Computed values

MACE-MPA-0 (machine-learned potential) predicts that tetragonal Fe4RuV5 (P4/mmm, no. 123) has an elastic tensor component C44 of 73.30 GPa, a ν_H of 0.390, a polycrystalline P-wave velocity of 5.505 km/s, a polycrystalline transverse sound velocity of 2.340 km/s and a Debye temperature Θ_D from the average sound velocity of 341.3 K.

r²SCAN gives Pd incorporated on the Au sublattice in rhombohedral As8Au3Ni (R-3, no. 148) (8.33% Pd-doped) a lattice constant a of 8.634 Å, a c of 10.58 Å, a mean dopant-site bond length (CN = 6) of 2.534 Å and a relative change in volume per atom of -0.649 %.